Simulation summary

Compound	System	Theory	Remark	Harmonic frequency ω [cm⁻¹]
a-SiO₂ (4.1 OH/nm²)	band of the rock of CH3 bonded to Si (mixed with the antisymmetric Si-C stretch of CH3 bonded to Si; the 3rd highest in wavenumber of 3 such; one mode per cell) at the reacting site after the step O-H* + SiMe3(OMe) → O-SiMe2(OMe)* + CH4, 1.5 nm² cell	GGA-PBEsol	such values missed their lab check in r2SCAN+rVV10; one small patch, and a learned potential made the glass; the product may have lower forms	668